* Hf,C-codoped wurtzite Al<sub>0.67</sub>Sc<sub>0.33</sub>N with 4.17% of the cation sites occupied by Hf and 4.17% of the anion sites by C, unstressed, disorder represented by a single Al<sub>30</sub>Sc<sub>16</sub>Hf<sub>2</sub>C<sub>2</sub>N<sub>46</sub> quasirandom cell: r2SCAN+rVV10 mean Bader charge of N -2.25 e